With r²SCAN, we obtain for Ta4NiGe in #124 a formation energy of the most stable exchange antisite pair of -0.53 eV.

Calculations on columbite nickel(II) niobate with r2SCAN+U yield a formation energy of the most stable exchange antisite pair of 1.57 eV.

With r2SCAN+rVV10, we obtain for Cu2HgSnSe3S in Cm a formation energy of the most stable exchange antisite pair of 0.16 eV.

With r²SCAN, we obtain for Rh2As in #62 a formation energy of the most stable exchange antisite pair of 3.13 eV.

With r2SCAN+rVV10, we obtain for tricesium bismuthide in #225 a formation energy of the most stable exchange antisite pair of 4.67 eV.

With r²SCAN, we obtain for Nd2Co2Ga in Immm a formation energy of the most stable exchange antisite pair of -0.05 eV.

With r²SCAN, we obtain for GdPb3 in #221 a formation energy of the most stable exchange antisite pair of 1.29 eV.

Calculations on antiperovskite Ca3TlN with r²SCAN yield a formation energy of the most stable exchange antisite pair of 3.54 eV.

With r²SCAN, we obtain for Fe3NiSi in R3m (elements: metals) a formation energy of the most stable exchange antisite pair of -0.57 eV.

Calculations on HgCd2Te3 in #156 (elements: metals) with r²SCAN yield a formation energy of the most stable exchange antisite pair of 0.02 eV.

With r²SCAN, we obtain for dimagnesium silicide in #225 a formation energy of the most stable exchange antisite pair of 4.34 eV.

With HSE06, we obtain for AgZnGaSe3 in #122 (elements: metals) a formation energy of the most stable exchange antisite pair of 0.12 eV.

Calculations on T2-MgAl2C2 in #164 with r²SCAN yield a formation energy of the most stable exchange antisite pair of 2.34 eV.

With r²SCAN, we obtain for BaGeN in #129 (elements: metals) a formation energy of the most stable exchange antisite pair of 2.71 eV.

With r²SCAN, we obtain for Fe2VSe3 in #11 a formation energy of the most stable exchange antisite pair of 1.06 eV.

Calculations on SrCd2As2 in #164 with r²SCAN yield a formation energy of the most stable exchange antisite pair of 2.49 eV.

With r2SCAN+rVV10, we obtain for Sr2SnSe4 in Ama2 a formation energy of the most stable exchange antisite pair of 2.17 eV.

With r2SCAN+rVV10, we obtain for Ag2MgSiTe4 in #121 a formation energy of the most stable exchange antisite pair of 0.10 eV.

Calculations on VFe3Si2 in C2/m (elements: metals) with r²SCAN yield a formation energy of the most stable exchange antisite pair of 0.72 eV.

Calculations on Cr3RhN in #221 with r²SCAN yield a formation energy of the most stable exchange antisite pair of 1.95 eV.

With r²SCAN, we obtain for B2 uranium monoantimonide a formation energy of the most stable exchange antisite pair of 2.63 eV.

Calculations on CuV2Te4 in Pm with r2SCAN+rVV10 (remark: another defect is cheaper) yield a formation energy of the most stable exchange antisite pair of 1.58 eV.

With HSE06+D3, we obtain for As2Te2Se in #166 a formation energy of the most stable exchange antisite pair of 0.64 eV.

With r²SCAN, we obtain for SmMn2Ge2 in #139 a formation energy of the most stable exchange antisite pair of 2.42 eV.

Calculations on TiMoS3 in #11 with r²SCAN yield a formation energy of the most stable exchange antisite pair of 0.58 eV.

With r²SCAN, we obtain for Ag2ZnSnS4 in I-42m a formation energy of the most stable exchange antisite pair of 0.38 eV.

Calculations on Nb3Al2C in #213 with r²SCAN yield a formation energy of the most stable exchange antisite pair of 2.95 eV.

With r²SCAN, we obtain for SrLuCuSe3 in #63 a formation energy of the most stable exchange antisite pair of 1.84 eV.

With r²SCAN, we obtain for Fe3GaSi2 in #191 a formation energy of the most stable exchange antisite pair of 0.65 eV.

Calculations on Co13Cu2 in #2 with r²SCAN yield a formation energy of the most stable exchange antisite pair of -0.11 eV.

With r²SCAN, we obtain for Y2Zn17 in #166 a formation energy of the most stable exchange antisite pair of 2.33 eV.

With r²SCAN, we obtain for SrAg6Ge2 in #123 a formation energy of the most stable exchange antisite pair of 0.68 eV.